r2SCAN, with faces that a learned potential relaxed and DFT didn't gives AlB2-type CaGa2 (P6/mmm, hexagonal) (face: (0 0 1)) a 5 nm particle formation energy from slabs optimized with a machine learning potential rather than DFT of -0.427 eV/atom.